formula & space group & system & theory & remark & result \\
\hline
Rb2TaF2Br4 & C2/m & (110) surface, 5.9 Å film & vdW-DF2 & - & density of states within about 0.2 eV of the Fermi energy 0.568 states/eV per atom \\
TiTa & P4/nmm & - & r²SCAN+SOC & - & density of states within about 0.2 eV of the Fermi energy 1.722 states/eV per atom; average Fermi velocity 3.341 10⁵ m/s \\
Zr2Co2Sn & Cmmm & (100) slab, 7.8 Å slab & v2-sregTM & - & density of states within about 0.2 eV of the Fermi energy 0.771 states/eV per atom \\
CaTaGe & P4/nmm & (101) slab, 14.3 Å slab & DFT (PBEsol) & - & density of states within about 0.2 eV of the Fermi energy 0.615 states/eV per atom \\
La5SiTe4 & I4/m & (100) slab, 10.0 Å slab & DFT (r2SCAN) & doubtful & density of states within about 0.2 eV of the Fermi energy 0.497 states/eV per atom \\
Zr3Ag5 & - & (110) film, about 7 Å thick & DFT (r2SCAN) & - & density of states within about 0.2 eV of the Fermi energy 0.719 states/eV per atom \\
AuSn4Sb2 & C2/m & (110) slab, 7.9 Å slab & DFT (r2SCAN) & - & density of states within about 0.2 eV of the Fermi energy 0.326 states/eV per atom \\
Y5PtTe4 & I4/mmm & - & vdW-DF-cx & doubtful & density of states within about 0.2 eV of the Fermi energy 0.627 states/eV per atom \\